DFT results

* LaB₆ (space group Pm3̄m, No. 221), on the lattice of CaB6: MS0 N(E) within ~0.2 eV of EF 0.127 states/eV per atom
* HfSn₂S₂Te₂Se₂ (space group C2/m, No. 12), on the lattice of TiSn2S2Te2Se2: rev-vdW-DF2 N(E) within ~0.2 eV of EF 0.330 states/eV per atom